Calculated properties

With LDA (VWN), we obtain for CrAlO2Cl2 (Pmm2) (uniaxial [010] strain of +3%) a largest local spin magnetic moment μ_spin of 2.578 μB. Calculations on EuZrO2Cl2 (P4mm) with r²SCAN yield a largest local spin magnetic moment μ_spin of 6.430 μB. With AM05, we obtain for Bi2FeAlO6 (C2/m) (pressure: 4 GPa) (remark: doubtful) a largest local spin magnetic moment μ_spin of 2.225 μB. With r²SCAN, we obtain for AgCdMnF6 (C2/c) a largest local spin magnetic moment μ_spin of 3.780 μB. With LDA, we obtain for LiFeAsO4 (Pnma) (in the LiFePO4 lattice) a largest local spin magnetic moment μ_spin of 3.515 μB. With LDA (VWN), we obtain for MnZn4 (Im-3m) (remark: not the ground state) a largest local spin magnetic moment μ_spin of 2.566 μB. With LDA, we obtain for a sheet of GeCrTe3 a largest local spin magnetic moment μ_spin of 2.774 μB. Calculations on EuCdO2 (P6322) with PBE+U yield a largest local spin magnetic moment μ_spin of 6.690 μB. With PW91, we obtain for HfZrMo2O8 (P2/m) a largest local spin magnetic moment μ_spin of 1.799 μB. With GGA-PBEsol, we obtain for LaHo3N4 (Pm-3m) a largest local spin magnetic moment μ_spin of 3.840 μB. With r²SCAN, we obtain for K3Co2Nb3O12 (P-62m) a largest local spin magnetic moment μ_spin of 2.800 μB. Calculations on CsCrP2Se7 (C2) with PBE0 yield a largest local spin magnetic moment μ_spin of 3.153 μB.